Calculated properties

We ran LDA (VWN) on MgO (P4/mmm) and found that its calculated band gap is 1.8 eV. In the lab, MgO (Fm-3m) shows a band gap of 7.8 eV (direct).
We ran r2SCAN on CaPbTi2O6 (P4/mmm) (at 2 GPa) and found that its calculated band gap is 2.4 eV.
When BiTl2Na (Fm-3m) is calculated with HSE06, the calculated band gap is 0.0 eV.
We ran LDA on SiAs2O7 (P63/m) (same cell size and shape as SiP2O7) and found that its calculated band gap is 3.5 eV.